DFT results

thermal atomic layer deposition of molybdenum from Mo(N(CH3)2)4 and HCOOH on the Mo(321) surface, doses: 10 Pa for 2 s then 100 Pa for 10 s, with 5 s purges by a mean-field microkinetic model on r2SCAN+rVV10//rev-vdW-DF2 (worse than guessing on published processes) (remark: this model missed its lab check; every site acts as a step edge in the model; the model has no sink for the precursor's carbon, so any that stays limits growth; saturation is unsure, as dense layers rebuild the surface; self-limited growth) → net Mo growth per cycle (400 °C) 1.6 atoms/nm²
MoO2Br2/SiCl4/H2 thermal ALD of Mo3Si (dosed in that order) on Si-terminated Mo3Si(110), doses: 10 Pa for 2 s then 100 Pa for 10 s then 100 Pa for 10 s, with 5 s purges by a mean-field microkinetic model on rev-vdW-DF2 (worse than guessing on published processes) (remark: this model missed its lab check; saturation is unsure, as dense layers rebuild the surface; by-products leave only because the model's crowding weakens their binding; self-limited growth, off the film's composition, with solid SiO2 favoured; the amount may depend on the film's assumed reach) → net Mo growth per cycle (400 °C) 1.5 atoms/nm², net Si growth per cycle (400 °C) 0.78 atoms/nm²
thermal ALD of MoSi2 on Si-terminated tetragonal MoSi2(112) from MoO2Cl2, then SiH4, then H2, doses: 10 Pa for 2 s then 100 Pa for 10 s then 100 Pa for 10 s, with 5 s purges by a mean-field microkinetic model on optB88-vdW//rev-vdW-DF2 (worse than guessing on published processes) (remark: this model missed its lab check; some by-products' volatility is assumed; saturation is unsure, as dense layers rebuild the surface; no growth of MoSi2, with solid SiO2 favoured; that may be false, as this functional puts deposition too far uphill) → net Mo growth per cycle (300 °C) 0.00 atoms/nm², net Si growth per cycle (300 °C) 0.00 atoms/nm², net Mo growth per cycle (400 °C) 0.00 atoms/nm², net Si growth per cycle (400 °C) 0.00 atoms/nm²